{"compound": "LuSF", "space_group": "Pnma, No. 62", "method": "DFT (PBE)", "net magnetic moment [μB/atom]": 0.0}
{"compound": "Ni₂Fe₃F₁₀", "space_group": "C2/m, No. 12", "method": "r2SCAN+U", "net magnetic moment [μB/atom]": 0.0}
{"compound": "Rb3AuPb4", "space_group": "Pmmn", "method": "r2SCAN+rVV10", "net magnetic moment [μB/atom]": 0.0}
{"compound": "rocksalt HgS", "method": "DFT (PBE)", "net magnetic moment [μB/atom]": 0.0}
{"compound": "Cs2Cu3ZrF12", "space_group": "R-3m", "method": "hybrid DFT (HSE06)", "net magnetic moment [μB/atom]": 0.1}
{"compound": "MnCrWO₆", "space_group": "P4₂nm, No. 102", "method": "r2SCAN+U", "net magnetic moment [μB/atom]": 0.1}
{"compound": "Ti₃RhB₄", "space_group": "Pmmm, No. 47", "method": "DFT (PBE)", "net magnetic moment [μB/atom]": 0.0}
{"compound": "Mn", "space_group": "Cmcm, No. 63", "method": "DFT (r2SCAN)", "net magnetic moment [μB/atom]": 0.0}
{"compound": "BiAsO₄", "space_group": "I4₁/a, No. 88", "method": "hybrid DFT (HSE06)", "net magnetic moment [μB/atom]": 0.0}
{"compound": "PuW₂O₇", "space_group": "Cmc2₁, No. 36", "method": "DFT (r2SCAN)", "remark": "the magnetic order is undecided", "net magnetic moment [μB/atom]": 0.0}
{"compound": "Ba₂Cu₂ThS₅", "space_group": "C2/m, No. 12", "method": "DFT (r2SCAN)", "net magnetic moment [μB/atom]": 0.0}
{"compound": "Mn₂V₃O₈", "space_group": "R3̄, No. 148", "method": "DFT (r2SCAN)", "net magnetic moment [μB/atom]": 1.0}
{"compound": "Ba₂NiWO₆", "space_group": "Fm3̄m, No. 225", "method": "r2SCAN+U", "net magnetic moment [μB/atom]": 0.0}
{"compound": "BaPb2I6", "space_group": "P-6m2", "method": "HSE06+D3", "net magnetic moment [μB/atom]": 0.0}
{"compound": "La₂SnTe₃", "space_group": "P4̄m2, No. 115", "method": "r2SCAN+rVV10", "net magnetic moment [μB/atom]": 0.0}
{"compound": "Co3P", "space_group": "Cmcm", "method": "DFT (r2SCAN)", "net magnetic moment [μB/atom]": 0.0}